crystal	system	functional	remark	reaction energy from total electronic energies [eV]	free energy of reaction, ΔGr, at 200 °C and a partial pressure of 1 bar for each gas [eV]	free energy of reaction, ΔGr, at 300 °C and a partial pressure of 1 bar for each gas [eV]	free energy of reaction, ΔGr, at 400 °C and a partial pressure of 1 bar for each gas [eV]
reaction Pt(CH3)3Cp(g) + 2 CH3CH2OH(g) → Pt(s) + CpH(g) + 2 CH3CHO(g) + 3 CH4(g)	-	r2SCAN+rVV10//rev-vdW-DF2	this method missed its lab check, putting depositions too far uphill	-1.45	-3.65	-4.04	-4.42
reaction 4 Al(CH3CH(CH2)CH3)3(g) + Cu(acac)2(g) → CuAl2(s) + 2 Al(CH3CH(CH2)CH3)2(acac)(g) + 4 CH3CH(CH3)CH3(g) + 4 CH3C(CH2)CH3(g)	acac: acetylacetonate	RPBE//rev-vdW-DF2	this method missed its lab check, putting depositions too far uphill	-6.46	-10.02	-10.73	-11.42
reaction IrCp(CO)2(g) + 15/7 AlH(CH3)2(g) → IrAl(s) + 8/7 AlCp(g) + 2 CO(g) + 25/7 CH4(g)	-	rev-vdW-DF2	this method missed its lab check, putting depositions too far uphill	-2.84	-4.34	-4.67	-4.98
reaction Ir(hfac)(CO)2(g) + 7/4 O2(g) → Ir(s) + CF3CHO(g) + 3/2 CF2O(g) + 3/2 CO2(g) + 2 CO(g)	hfac: hexafluoroacetylacetonate	RPBE//rev-vdW-DF2	this method missed its lab check, putting depositions too far uphill	-5.57	-8.29	-8.81	-9.33
reaction Mo((CH3)3CN)2(N(CH3)2)2(g) + 2 SiH4(g) → MoSi2(s) + (CH3)3CNH2(g) + CH3C(CH2)CH3(g) + 2 CH3NCH2(g) + 9/2 H2(g) + 1/2 N2(g)	-	optB88-vdW//rev-vdW-DF2	this method missed its lab check, putting depositions too far uphill	1.24	-3.02	-3.81	-4.61
reaction Co(CO)4(g) + SiHCl3(g) + H2(g) → CoSi(s) + 4 CO(g) + 3 HCl(g)	-	rev-vdW-DF2	this method missed its lab check, putting depositions too far uphill	3.39	0.67	0.14	-0.37
the reaction Ru(dmbd)(CO)3(g) + Al(CH3)3(g) → RuAl(s) + 9/4 CHCCCH(g) + 3 CO(g) + 29/4 H2(g)	dmbd: 2,3-dimethylbutadiene	r2SCAN+rVV10//rev-vdW-DF2	this method missed its lab check, putting depositions too far uphill	14.88	6.63	5.26	3.87
reaction 2 MoOCl4(g) + 4 H2(g) + 4/3 NH3(g) → Mo2N(s) + 1/6 N2(g) + 8 HCl(g) + 2 H2O(g)	-	r2SCAN+rVV10//rev-vdW-DF2	this method missed its lab check, putting depositions too far uphill	1.59	-0.47	-0.90	-1.31
the reaction Cu(P(CH3)3)Cp(g) + 23/2 O3(g) → Cu(s) + P(CH3)3(g) + 4 CO2(g) + CO(g) + 23/2 O2(g) + 5/2 H2O(g)	-	optB88-vdW//rev-vdW-DF2	this method missed its lab check, putting depositions too far uphill	-39.35	-44.35	-45.42	-46.46
reaction 2 HfSi(s) + SiH2I2(g) → 3/2 HfSi2(s) + 1/2 HfI4(g) + H2(g)	-	optB88-vdW//rev-vdW-DF2	this method missed its lab check, putting depositions too far uphill	-0.67	-0.91	-0.95	-1.00
reaction 3 Zr(CH3)2Cp2(g) + 2 SiCl4(g) → ZrSi2(s) + 2 ZrCl4(g) + 6 C2H4(g) + 12 C2H2(g)	-	rev-vdW-DF2	this method missed its lab check, putting depositions too far uphill	28.37	15.22	12.73	10.25
reaction 5 MoH2Cp2(g) + 9 SiH2Cl2(g) → Mo5Si3(s) + 10 CpH(g) + 6 SiHCl3(g) + 6 H2(g)	-	rev-vdW-DF2	this method missed its lab check, putting depositions too far uphill	-2.81	-8.02	-9.13	-10.22